rhombohedral Ca2RuGa (space group No. 160) | SOGGA11 | density of states within about 0.4 eV of the Fermi level: 0.669 states/eV per atom
trigonal Ti2Ni3CuAl2 (space group No. 156), Pd substitutional on Ni (Pd_{Ni}) (next to 3 Al, 1 Cu, 3 Ni and 4 Ti), 1 in 12 | GGA-PBEsol | density of states within about 0.4 eV of the Fermi level: 0.606 states/eV per atom